Compound & Symmetry & lab value & Method & Result \\
\hline
rhombohedral PtFe & No. 166 & PtFe (chemically ordered): ordered moment = 2.8 μB (for Fe, neutron diffraction) & DFT (PBE) & DOS within ~0.2 eV of EF 0.814 states/eV per atom; Fermi velocity averaged over the Fermi surface 4.251 10⁵ m/s; spin polarisation near the Fermi level -54.94 %; maximum spin magnetic moment on a single atom 2.892 μ_B \\
orthorhombic CSi5 & No. 44 & - & DFT (PBE) & volume per atom 17 Å^3/atom \\